{"formula": "MnNi2Zn2", "sg": "P2/m", "xc": "r2SCAN meta-GGA", "atomic volume [Å³/atom]": 12}
{"formula": "LuYF6", "sg": "P-6", "xc": "HSE06 hybrid DFT", "atomic volume [Å³/atom]": 13}
{"formula": "Mn2Sr2CP2", "sg": "#12", "xc": "r2SCAN meta-GGA", "ΔE_f [eV/atom]": -0.7}
{"formula": "CrMnTe2", "sg": "#51", "xc": "DFT (PBE)", "atomic volume [Å³/atom]": 23}